DFT results

## F/NH-terminated β-Si₃N₄(0001) (6.0 F/nm², 6.0 NH/nm²), ligand transfer F* + SOCl2 → Cl* + SOFCl, which hands Cl to a top Si atom (originally bonded to 3 N and 1 F), 1.50 nm² surface cell
transition-state theory on ωB97M-V//r2SCAN+rVV10 results
remark: r2SCAN+rVV10 missed its lab check on barriers; a lower path may exist
log10(rate/s⁻¹) per free site, from the gas at 1 Torr and 150 °C: -28.2
log10(rate/s⁻¹) per free site, from the gas at 1 Torr and 250 °C: -22.7
log10(rate/s⁻¹) per free site, from the gas at 1 Torr and 350 °C: -18.9
log10 of the first-order rate constant in s⁻¹ for reaction of the adsorbed reactant at 150 °C: -22.0
log10 of the first-order rate constant in s⁻¹ for reaction of the adsorbed reactant at 250 °C: -15.5
log10 of the first-order rate constant in s⁻¹ for reaction of the adsorbed reactant at 350 °C: -11.1

## 2×1 dimer-reconstructed diamond(100) surface, one F per dimer atom, etch step (*C)2(*CF)CF + F(g) → (*C)2CF2 + *CF• (F• breaking the C-C dimer bond), 1.01 nm² surface cell
r2SCAN+rVV10 results
bond distance of the new C–F bond in the final state: 1.35 angstrom